Simulation summary

formula & system & functional & remark & result \\
\hline
amorphous SiO$_2$ with 4.1 OH/nm² & reaction O-H* + Ru(tmm)(CO)3 → O-Ru(CO)3(tmm·H)* (Ru(tmm)(CO)3 = tricarbonyl(trimethylenemethane)ruthenium) at a full inhibitor layer of benzotriazole (bound by benzotriazole + OH* → C6H4N3* + H2O; 2.1 per nm²), less one molecule per cell,, 1.45 nm² periodic slab model & optB88-vdW//r2SCAN+rVV10 & not checked against measurements; a lower path may exist; one patch of a glass that a learned potential made; the reference layer relaxed to a lower form; the slab has a lower form & E$_{TS}$ − E(separated reactants) 0.59 eV; surface reaction barrier starting from the adsorbed state 1.54 eV; transition-state destabilization by the inhibitor (positive if raised), inhibited minus uninhibited surface at their respective best sites 0.69 eV \\
a-Si$_3$N$_4$ with 4.3 NH$_2$/nm² and 4.3 NH/nm² & reaction N-[C4H8O]* + Hf(OtBu)4 → N-Hf(OtBu)3* + [C4H8O]OtBu* (Hf(OtBu)4 = tetrakis(tert-butoxo)hafnium) at a full inhibitor layer of butanal (bound by butanal → C4H8O*; 0.9 per nm²), 1.16 nm² periodic slab model & optB88-vdW//r2SCAN+rVV10 & not checked against measurements; a higher saddle may lie on the way; an unconfirmed saddle; its edge-sharing tetrahedra may be unusually reactive; one patch of a glass that a learned potential made; the slab has a lower form & E$_{TS}$ − E(separated reactants) 0.68 eV \\